When the gas-phase reaction WO(OH)4 → WO(OH)3 + OH is calculated with ωB97M(2)//PBE0-D3(BJ) (remark: not checked against measurements), the enthalpy of bond dissociation at 298 K is 397.1 kJ mol⁻¹.
We ran r²SCAN on the Sc_Ga–Mg_Ga pair in GaN (charge -1, Cs symmetry, local vibrational mode: the highest of 3, in a phonon gap) (remark: its lab check passed, but had no case like this) and found that its ν_harm is 382 cm-1 and its harmonic frequency with ²⁶Mg replacing ²⁴Mg at the defect's Mg site is 376 cm-1.